DFT results

Formula & Symmetry & Method & Elastic shear modulus [GPa] & Young modulus [GPa] \\
\hline
ZrTa2N2 & R-3m & DFT-PBEsol & 124.5 & 326 \\
AlWN3 & R-3 & DFT-r2SCAN & 132 & 336 \\
Co12Rh3Pt & R3m & DFT-r2SCAN & 80 & 214 \\
Ba2Mn2Fe7AlO16 & P2 & r2SCAN+U & 47 & 124 \\
LiMg2FeTe4 & I-42m & DFT-r2SCAN & 11 & 30 \\
KSr2LaFe2Os2O12 & P4/mmm & r2SCAN+U & 98 & 249 \\
Hf6Nb2Mn11 & R-3m & DFT-r2SCAN & 86 & 200 \\
Nb2Mn4Al3C3 & Cmcm & DFT-r2SCAN & 123 & 287 \\
C7HN & Pnma & DFT-r2SCAN & 30 & 76 \\
Na4MnO4 & P-1 & r2SCAN+U & 29 & 74 \\
Ti3NiCu2 & P-3m1 & DFT-PBEsol & 18 & 51 \\
bismuth niobate & Cc & DFT-r2SCAN & 19 & 48 \\
Sr2YMn2FeO9 & P-3c1 & r2SCAN+U & 82 & 214 \\
Fe3Co & P4/mmm & DFT-r2SCAN & 106 & 270 \\
KLiHgGe & P21/m & DFT-r2SCAN & 6 & 15 \\
Os2TaAl & P-3m1 & DFT-r2SCAN & 156 & 396 \\
Al2VO4 & Imma & DFT-r2SCAN & 110 & 283 \\
TiV5Ga2 & P-4m2 & DFT-r2SCAN & 69 & 176 \\
Zn2PN3 & Cmc21 & DFT-r2SCAN & 105 & 266 \\
Sc2WOs4IrB2 & P4/mbm & DFT-r2SCAN & 150 & 384 \\
Ti2NbMn4Al & P4/mmm & DFT-r2SCAN & 59 & 122 \\
MnNH·NH3 & P21/c & r2SCAN+U+rVV10 & 14 & 35 \\
Cu2InGaSe4 & I-4 & DFT-r2SCAN & 27 & 72 \\
Cs2MnInF6 & P42/mmc & DFT-r2SCAN & 20 & 53 \\